Computed values

[r2SCAN] orthorhombic Ac2AuSi [Amm2, #38], (001) surface: E_surf = 0.60 J/m2
[PBE] tetragonal CsReRuP2 [I-4m2, #119], (001) surface, differently terminated: E_surf = 0.49 J/m2
[r2SCAN+rVV10] tetragonal InPS4 [I-4, #82], (100) surface: E_surf = 0.45 J/m2
[r2SCAN] Zr3Cu4Ge4 [Immm], (121) surface: E_surf = 1.25 J/m2
[r2SCAN+rVV10] ThBi2 [P4/nmm], (001) surface: E_surf = 0.76 J/m2
[PBE] hexagonal LaB2 [P6/mmm, #191], (11-21) surface: E_surf = 0.61 J/m2
[r2SCAN+rVV10] tetragonal CsPdPtGe2 [I4mm, #107], (001) surface, differently terminated: E_surf = 0.53 J/m2
[r2SCAN] Re3P7 [Im-3m], (110) surface: E_surf = 1.17 J/m2
[r2SCAN] Ru2TiSi [Fm-3m], (110) surface: E_surf = 2.70 J/m2
[r2SCAN] orthorhombic MgNiGa2 [Cmcm, #63], (010) surface, spin-restricted: E_surf = 1.03 J/m2
[PBE] orthorhombic NaAuGe [Imm2, #44], (112) surface: E_surf = 0.52 J/m2
[r2SCAN+rVV10] alpha-PbO2 [Pbcn], (110) surface, another cut: E_surf = 1.20 J/m2
[r2SCAN+rVV10] CdSc2S4 [Fd-3m], (311) surface: E_surf = 0.88 J/m2
[r2SCAN] rhombohedral Hf4CS [R3m, #160], (0001) surface, differently terminated: E_surf = 1.87 J/m2
[r2SCAN] cubic Laves phase SrPd2 [Fd-3m, #227], (331) surface: E_surf = 1.07 J/m2
[r2SCAN+rVV10] Th3N4 [R-3m], (01-15) surface: E_surf = 1.23 J/m2